First-principles data

Pb3STe2 in Cmcm by PET-OMat-S (machine-learned potential) => highest zone-centre vibration of the computed cell 174.9 cm⁻¹, energy relative to the I4/mmm order -2.939 meV/atom